Calculated properties

crystal & symmetry & system & functional & remark & surface energy σ [J m-2] \\
\hline
Co2Sb3 & R-3c & (10-11) surface, 7.9 Å film & r²SCAN & - & 1.18 \\
AgCu$_{2}$(110) surface & I4/mmm & 9.6 Å slab & GGA-PBEsol & - & 1.43 \\
Ba$_{4}$PI$_{5}$(100) surface & C2/m & 10.1 Å slab & HSE & - & 0.07 \\
BaZrPd$_{2}$Sb$_{2}$(11-20) surface & P-3m1 & 9.1 Å slab & HSE & doubtful: it includes the strain energy of another functional's geometry & 0.84 \\